Simulation summary

Cu$_{2}$CrS$_{4}$ (copper chromium sulfide) (space group P$\bar{4}$2m), two-dimensional structure, number of layers: 1
functional: mTASK
E$_{vac}$ − E$_{CBM}$: 4.96 eV